Simulation summary

At the r²SCAN+rVV10 level, the cesium fluoride (110)/ferroelectric orthorhombic zirconia(110) interface shows a work of separation of 1.20 J m⁻², a shortest interatomic distance across the interface of 2.09 angstrom and an interface dipole (ID) of -1.68 eV. At the r²SCAN+rVV10 with HSE06 band edges level, Fm-3m SrCl2(110) on Fm-3m CaO(100) shows a valence-band offset (SrCl2 minus CaO) of -1.36 eV and a conduction-band offset (SrCl2 minus CaO) of -0.0212 eV. At the r2SCAN level, the scandium tantalum boride ScTaB3 (#63) shows a theoretical E_gap of 0.00 eV. At the r2SCAN level, the (130) surface of Ni3P (I-4) (no spin) shows a work function of 4.75 eV. According to r²SCAN+rVV10, the lead iodide (0001) [4H polytype]/molybdenum diselenide (0001) interface has a work of separation of 0.230 J m⁻², a shortest interatomic distance across the interface of 3.75 angstrom and an interface dipole (ID) of -0.0562 eV. According to r²SCAN+rVV10 with HSE06 band edges, I41/a SrWO4(101) on P-3m1 SrZn2P2(0001) has a valence-band offset (SrWO4 minus SrZn2P2) of -3.24 eV and a conduction-band offset (SrWO4 minus SrZn2P2) of 1.26 eV. According to r²SCAN+rVV10, the lithium chloride (100)/germanium difluoride (100) interface has a work of separation of 0.222 J m⁻², a shortest interatomic distance across the interface of 1.93 angstrom and an interface dipole (ID) of 0.370 eV. At the r²SCAN+rVV10 with HSE06 band edges level, magnesium oxide (100)/barium orthostannate (001) shows a valence-band offset (MgO minus Ba2SnO4) of 0.343 eV and a conduction-band offset (MgO minus Ba2SnO4) of 2.61 eV. According to r²SCAN+rVV10 with HSE06 band edges, tungsten disulfide (0001)/calcium scandate (100) has a valence-band offset (WS2 minus CaSc2O4) of 0.352 eV and a conduction-band offset (WS2 minus CaSc2O4) of -3.34 eV. According to r²SCAN+rVV10, the gold(111)/indium fluoride (01-12) interface, fit 2 has a shortest interatomic distance across the interface of 2.44 angstrom. According to r²SCAN+rVV10, the indium phosphide (110)/indium vanadate (001) interface has a work of separation of 1.10 J m⁻², a shortest interatomic distance across the interface of 1.60 angstrom and an interface dipole (ID) of -0.121 eV. At the r²SCAN+rVV10 with HSE06 band edges level, lithium chloride (100)/yttrium nitride (100) shows a valence-band offset (LiCl minus YN) of -2.41 eV and a conduction-band offset (LiCl minus YN) of 4.41 eV. According to r²SCAN with HSE06 band edges, the indium phosphide (110)/zirconium carbide interface (remark: this method failed a lab check: a barrier's change between two contacts on one III–V crystal; this method failed a lab check: a barrier's change between two nitrides or other such compounds on Si or Ge) has a Schottky barrier to the conduction band of 0.170 eV and a Schottky barrier to the valence band of 1.17 eV. At the r²SCAN+rVV10 with HSE06 band edges level, yttrium scandate (001)/magnesium stannide (110) shows a valence-band offset (YScO3 minus Mg2Sn) of -4.40 eV and a conduction-band offset (YScO3 minus Mg2Sn) of 1.86 eV. At the r2SCAN level, the tungsten ruthenium carbide W6RuC7 (#187) (partner: Ni(001)) shows a W_adh with Ni(001) (DFT, r²SCAN) of 5.84 J m⁻² and an adhesion-to-cohesion ratio for contact with nickel (001) at the r²SCAN level of 1.14. At the r²SCAN+rVV10 with HSE06 band edges level, zinc gallate (110)/beryllium sulfide (110) shows a valence-band offset (ZnGa2O4 minus BeS) of -1.85 eV and a conduction-band offset (ZnGa2O4 minus BeS) of -1.51 eV. At the r²SCAN+rVV10 with HSE06 band edges level, P6/mmm ScB2(0001) on P63mc CdS(0001)A (remark: this method failed a lab check: a barrier's change between two metals on one substrate) shows a Schottky barrier to the conduction band of -0.00333 eV and a Schottky barrier to the valence band of 2.19 eV. According to r²SCAN+rVV10, monolayer antimony telluride contacted by titanium(11-20) (remark: the sheet didn't stay whole) has an unrelaxed interfacial cleavage energy of 4.80 J m⁻², an interface distance d of 1.46 angstrom, a WF of the contact of 3.30 eV and a change in E_vac after adding the 2D layer of 1.23 eV. According to HSE06 with r²SCAN's spin-orbit shift, 1L-ZrSeS/1L-hafnium diselenide has a theoretical energy gap of HfSe2 of 1.13 eV and a theoretical energy gap of ZrSeS of 1.38 eV. At the r²SCAN+rVV10 level, R-3m CaCN2(01-12) on R3m InGaZnO4(11-20) shows a work of separation of 0.987 J m⁻², a shortest interatomic distance across the interface of 2.19 angstrom and an interface dipole (ID) of -0.521 eV. At the r²SCAN+rVV10 level, the Ti5Al2C3(0001)/aluminum nitride (0001)B interface, fit 2 (remark: this method failed a lab check: work of separation) shows a work of separation of 4.84 J m⁻². According to r²SCAN+rVV10 with HSE06 band edges, lithium chloride (100)/KLaO2(10-14) has a valence-band offset (LiCl minus KLaO2) of -1.06 eV and a conduction-band offset (LiCl minus KLaO2) of 1.70 eV. According to r²SCAN+rVV10, Pm-3m TmAu(100) on P42/mnm SnO2(100), fit 2 has a shortest interatomic distance across the interface of 2.01 angstrom and an interface dipole (ID) of -2.26 eV. According to r²SCAN+rVV10, P-3m1 ZrS2(0001) on P63mc ZnS(0001)A, fit 2 has a work of separation of 0.307 J m⁻², a shortest interatomic distance across the interface of 2.13 angstrom and an interface dipole (ID) of 0.867 eV.